Simulation summary

formula & system & functional & remark & result \\
\hline
clean copper (111) surface & reaction HfCp(NMe2)3 → C11H22HfN3* + H* (by C-H scission; HfCp(NMe2)3 = (cyclopentadienyl)tris(dimethylamido)hafnium) at a full inhibitor layer of pivalic acid (bound by tBuCOOH → C5H9O2* + ½ H2; 3.4 per nm²), less one molecule per cell,, 1.48 nm² cell & r2SCAN+rVV10 & an unconfirmed saddle; the inhibitors move aside, over an unknown barrier & reacting C-H distance at the transition state 1.71 Å; reacting H-Cu distance at the transition state 1.55 Å; reacting C-Cu distance at the transition state 1.99 Å \\
clean tungsten (110) surface & reaction Hf(NEtMe)4 → C12H31HfN4* + H* (by C-H scission; Hf(NEtMe)4 = tetrakis(ethylmethylamido)hafnium) at a full inhibitor layer of (dimethylamino)trimethylsilane (bound by SiMe3(NMe2) → SiC5H14N* + ½ H2; 2.0 per nm²), 1.48 nm² cell & r2SCAN+rVV10 & the inhibitors move aside, over an unknown barrier & reacting C-H distance at the transition state 1.48 Å; reacting H-W distance at the transition state 1.82 Å; reacting C-W distance at the transition state 2.41 Å \\
bare Ru(0001) & reaction Hf(NMe2)4 → C8H23HfN4* + H* (by C-H scission; Hf(NMe2)4 = tetrakis(dimethylamido)hafnium) at a full inhibitor layer of thiophene (bound by thiophene → C4H4S*; 2.5 per nm²), less one molecule per cell,, 1.57 nm² cell & r2SCAN+rVV10 & - & reacting C-H distance at the transition state 1.54 Å; reacting H-Ru distance at the transition state 1.68 Å; reacting C-Ru distance at the transition state 2.29 Å \\